[PET-OMat-S (machine-learned potential)] Cu2InGaO4 (space group P-3m1), Si dopant on a Ga site (Si(Ga)), sublattice concentration 1/4: substitutional energy = -0.2 eV
[GGA-PBEsol] GaAl2PSb2 (space group P3m1), Zn dopant on an Al site (Zn(Al)) (next to 4 Sb), sublattice concentration 1/18: substitutional energy = 0.4 eV
[SevenNet-0 (machine-learned potential)] AgCd2AlO4 (space group I-42m), Bi substituting for Cd, 1 in 8: substitutional energy = 0.2 eV
[r2SCAN+rVV10] Sc2Sb2S3Se3 (space group R3m), Cl dopant on a S site (Cl(S)) (site 1 of 3), sublattice concentration 1/12: substitutional energy = 0.0 eV